First-principles data

## monoclinic hafnium oxide (P2_1/c), nearest-neighbor Sn_{Hf}–F_{O} pair, charge 0, spin 1/2, on the O site with 3 Hf at a mean 2.08 Å, about C1 symmetry, nucleus: O with 3 Hf at 2.09 to 2.20 Å, 2.55 Å from the atom with the most spin
r2SCAN on HSE06 geometries results
remark: this charge is never the stable one
oxygen-17 quadrupole coupling constant (QCC): 0.91 MHz
net unpaired spin inside the atomic Voronoi polyhedron: 0.071 electrons

## a Ga vacancy near the interface of pseudomorphic In0.5Ga0.5As on InP(001), 5.2 Å into the In0.5Ga0.5As from interface 1, at a site bonded to 4 As
r2SCAN meta-GGA results
remark: one site in one model; a broken-symmetry spin state; the same calculation in HSE06 missed its lab check
spacing of the (q/q−1) and (q+1/q) charge transition levels, U_eff = ε(q/q−1) − ε(q+1/q), at q = -2: 0.33 eV

## Ga-Zn-O in the amorphous phase (Ga:Zn at. ratio 1:1), O atom (neighbours Ga at 1.86 Å (which has 4 O), Ga at 1.89 Å (4 O), Zn at 1.96 Å (4 O); 3.16 Å from the defect) at an O vacancy (charge +2; the missing O was bonded to 2 Ga and 1 Zn; nearest metals Zn at 2.7 Å, Ga at 2.7 Å, Ga at 3.1 Å, Zn at 3.7 Å and Ga at 3.8 Å)
LAK with a full core hole on r2SCAN geometries results
remark: such values missed their lab check; a learned potential made the glass
change in oxygen K-edge X-ray absorption onset energy from that of the same atom without the defect: -0.30 eV
defect-induced shift of the same atom's O K-edge absorption centroid: -0.11 eV

## In-Zn-O in the amorphous phase (In:Zn at. ratio 2:1), O atom (bonded to 3 In and 1 Zn at 2.04 to 2.41 Å), quenched sample no. 7, free of defects
r2SCAN meta-GGA results
remark: such values missed their lab check; a learned potential made the glass; the sign means little, as η is near 1
¹⁷O quadrupole coupling constant (C_Q): -3.30 MHz
quadrupolar asymmetry parameter η_Q: 0.98

## WOCl4(ads) → WOCl3(ads) + Cl(ads) on Si-terminated tetragonal WSi2(112), N(CH3)2-precovered at 3.2 nm⁻², 1.24 nm² surface supercell
RPBE//rev-vdW-DF2 results
remark: the layer rearranges into a higher form than its reference, and a lower one may exist; the clean surface was searched harder than the layer; the clean surface's value is doubtful
transition-state destabilisation relative to the clean surface, both energies referenced to the gas (positive = less stable): 1.78 eV

## gaseous Pt(OH)(dmap), name: (1-dimethylamino-2-propoxo)(hydroxo)platinum
ωB97M-V//ωB97X-D3(BJ) results
singlet-to-triplet electronic energy change: 0.42 eV

## loss of one H atom from adsorbed CH3CH2CH2 to the Al/Ru-terminated RuAl(110) surface, leaving CH3CHCH2* and H*
harmonic transition-state theory on optB88-vdW//rev-vdW-DF2 results
remark: the same calculation in rev-vdW-DF2 missed its lab check on barriers
log10 k_fwd (s⁻¹) at 200 °C: 12.7
log10 k_fwd (s⁻¹) at 300 °C: 12.8
log10 k_fwd (s⁻¹) at 400 °C: 12.9
log₁₀(k_−1/s⁻¹), reverse step, per site with θ = 1 for each reacting adsorbate, T = 300 °C: 7.6

## hydroxylated wurtzite ZnO(0001), with 5.6 bridging OH per nm², ordered monolayer of the silanetriol C10H7F17O3Si (O-H* + R-Si(OH)3 → O-Si(OH)2R* + H2O, R = 1H,1H,2H,2H-perfluorodecyl), areal density 2.22 nm⁻², 2-molecule supercell
rev-vdW-DF2 results
remark: this kind of calculation missed its lab check; the polar slab has an unscreened field; such tilts were far too large; the silanes aren't cross-linked; protons moved, so the layer isn't quite the equation's product; includes a rearrangement of the surface
average tail tilt angle from the surface normal: 56 deg

## α-cristobalite SiO2(101) with 4.9 single silanols per nm², band of the umbrella of CH3 bonded to Si (3 modes per cell) at the reacting site before the step O-SiMe3* + SiH(NMe2)3 → O-SiH(NMe2)2* + SiMe3(NMe2) (earlier: SiMe3(NMe2) binds at O-H and loses NMe2 as HNMe2), 1.6 nm² cell
rev-vdW-DF2 results
remark: not checked against measurements
absolute IR intensity A per cell (E-field perpendicular to the surface): 17 km/mol

## tetragonal Ta4N3 (I4/mmm), interstitial vanadium diffusion, vacancy-ordered B1 superstructure
RPBE on r2SCAN geometries results
remark: not checked against measurements
barrier to long-range 3D migration: 2.43 eV
highest saddle-point energy along the V diffusion path relative to bulk V: 8.42 eV

## In-Ga-O in the amorphous phase (In:Ga at. ratio 2:1), O atom (bonded to 2 In and 1 Ga; 3.53 Å from the defect) at interstitial H (charge -1; as a hydroxyl; nearest metals In at 2.4 Å, Ga at 2.4 Å, In at 2.6 Å, In at 2.6 Å and In at 3.1 Å)
r2SCAN meta-GGA results
remark: such values missed their lab check; a learned potential made the glass; metals trap two of the electrons, and in HSE06 such forms are almost never as stable as charge +1; includes a lasting rearrangement of the glass
¹⁷O quadrupole coupling constant (C_Q): 5.66 MHz
quadrupolar asymmetry parameter η_Q: 0.40

## orthorhombic titanium monosilicide (Pnma), Ta_{Si} defect, rich limits from the elemental reference phases or the onset of spontaneous vacancy formation, neglecting secondary compound phases
optB86b-vdW on r2SCAN geometries results
remark: not checked against measurements
solution energy of Ta under Ti-rich conditions, relative to bulk Ta: 1.82 eV
solution energy of Ta under Si-rich conditions, relative to bulk Ta: 3.36 eV

## a-In–Ga–Zn–O with cation ratio In:Ga:Zn = 4:2:3, O atom (bonded to 2 In and 1 Ga; 3.09 Å from the defect) at an O vacancy holding one H (charge -1; as H on metal; the missing O was bonded to 1 In, 1 Ga and 1 Zn; nearest metals Ga at 1.8 Å, Zn at 2.5 Å, In at 2.6 Å, Zn at 3.0 Å and In at 3.5 Å)
r2SCAN meta-GGA results
remark: such values missed their lab check; a learned potential made the glass; it may ionize in a larger cell; metals trap two of the electrons, and in HSE06 such forms are almost never as stable as charge +1
¹⁷O quadrupole coupling constant (C_Q): 4.72 MHz
quadrupolar asymmetry parameter η_Q: 0.03

## zircon-type hafnium silicate, nearest-neighbor N_{O}–Al_{Si} pair, charge +1, spin 1/2, about C1 symmetry, nucleus: O with 1 Si at 1.63 Å and 2 Hf at 2.16 to 2.29 Å, 2.65 Å from the atom with the most spin
HSE06 hybrid DFT results
remark: this charge is never the stable one
p-orbital spin population in the atom's PAW sphere: 0.011 electrons

## hydroxylated α-Al2O3(0001) surface with 15.3 bridging OH groups per nm², band of the twist of CH2 bonded to C and Si (mixed with the rock of CH3 bonded to C; one mode per cell) at the reacting site after the step O-H* + Si(nPr)Cl3 → O-Si(nPr)Cl2* + HCl, 1.4 nm² supercell
r2SCAN+rVV10 results
remark: not checked against measurements; the product may have lower forms
absolute IR intensity A per cell (E-field perpendicular to the surface): 19 km/mol

## gallium antimonide, S_{Sb} defect, charge +1, defect conc. 1E20 cm-3, w/o free-carrier scattering
PBEsol (partly with r2SCAN force constants) + T-matrix and Boltzmann transport results
remark: the same calculation in r2SCAN missed its lab check on dopants that give free carriers; the defect's scattering is probably a little low; the host's gap nearly or wholly closes in this functional
suppression of the phonon thermal conductivity at 300 K: 28 %
Δ(1/κ) at 300 K: 13 m K/kW